Calculated properties

compound, space group, system, method, computed lowest direct band-gap energy E_dir [eV]
trigonal Sr3Al3Ge2TaO14, P321, -, SCAN, 4.755
rhombohedral CaAl2As2, R-3m, +5.4% [1-100]/[11-20] shear strain, CAM-B3LYP, 3.987
triclinic BaSc2Te4O12, P-1, -3.6% axial strain along [100] at fixed cross-section, DFT (PBEsol), 3.332
orthorhombic SnSiN2, Ima2, P = 10 GPa, HSE06 hybrid DFT, 1.838
cubic Pb4SO3, P-43m, -, HSE06 hybrid DFT, 0.642
monoclinic C5H13O3P, P21/c, P = 2 GPa, r2SCANh, 6.930
monoclinic TlAgCdS2, P2/c, -, HSE06 hybrid DFT, 2.832
trigonal CdHgZn4Se6, P3m1, -, HLE16, 1.293